Computed values

Calculations on the Cu(111) [Fm-3m]/CaIn2P2(0001) [P63/mmc] interface with r²SCAN+rVV10 yield a d_min (film–substrate) of 2.49 Å and a potential step due to the interface dipole of 0.0457 eV.
With r²SCAN+rVV10, we obtain for the Zr2N2S(0001) [P63/mmc]/CoF2(100) [P42/mnm] interface a work of separation W_sep of 1.29 J m-2, a d_min (film–substrate) of 1.99 Å and a potential step due to the interface dipole of -0.527 eV.
With r²SCAN+rVV10 with HSE06 band edges, we obtain for Pt3Te4(0001) [R-3m] on top of LiAlGe(110) [F-43m] (remark: this method failed a lab check: a barrier's change between two metals on one substrate) an n-type barrier height of 0.281 eV and a p-type barrier height of 0.0438 eV.
Calculations on the HfGeTe4(010) [Cmc21]/Ge(110) [Fd-3m] interface with r²SCAN+rVV10 yield a work of separation W_sep of 0.606 J m-2, a d_min (film–substrate) of 2.74 Å and a potential step due to the interface dipole of -0.341 eV.
Calculations on Cmc21 Sr2Nb2O7(010) on I-42d CuGaSe2(101), fit 2 with r²SCAN+rVV10 with HSE06 band edges yield an Ev(Sr2Nb2O7) - Ev(CuGaSe2) of -2.51 eV and an Ec(Sr2Nb2O7) - Ec(CuGaSe2) of 0.183 eV.
Calculations on the PdGa(110) [P213]/Ga2AsP(100) [P-4m2] [zincblende (110)] interface with r²SCAN+rVV10 (remark: this method failed a lab check: work of separation) yield a work of separation W_sep of 1.47 J m-2.
With r²SCAN+rVV10, we obtain for Pnma PtSi(011) on P-6m2 WC(10-10), fit 2 a work of separation W_sep of 2.68 J m-2, a d_min (film–substrate) of 1.82 Å and a work function of PtSi minus that of WC of -0.441 eV.
Calculations on P63/mmc Mg(0001) on Fd-3m Ge(110), fit 4 with r²SCAN+rVV10 yield a d_min (film–substrate) of 2.62 Å and a potential step due to the interface dipole of -0.813 eV.
With r²SCAN+rVV10 with HSE06 band edges, we obtain for Ag(001)/Sc2O3(110) an n-type barrier height of 2.39 eV.
Calculations on a film of a-Si0.8Hf0.2O2 on 4H-SiC with r2SCAN (remark: a learned potential made the glass) yield a dielectric film density of 3.27 g/cm³ and an insulator's high-frequency relative permittivity ε∞ of 2.34.
Calculations on Al(100) [Fm-3m] on top of BaHBr(001) [P4/nmm] with r²SCAN+rVV10 with HSE06 band edges (remark: this method failed a lab check: a barrier's change between two metals on one substrate) yield an n-type barrier height of 2.10 eV and a p-type barrier height of 1.98 eV.
Calculations on HfNi2Al5 [I4/mmm, No. 139] with r2SCAN yield a shear modulus of 95 GPa and a Young's modulus of 230 GPa.